Calculated properties

hydroxylated α-Al2O3(0001), with 15.3 bridging OH per nm², Cl atom (bonded to Al; accepting 2 H bonds from O; one of 2 alike) of intact adsorbed AlMeCl2, coverage 0.73 per nm²
functional: r2SCAN+rVV10
bonded Cl–Al distance: 2.17 Å
shortest d(H···A) of the accepted O–H···A hydrogen bonds: 2.39 Å
height above the topmost non-hydrogen atom of the adsorbate-free surface: 2.8 Å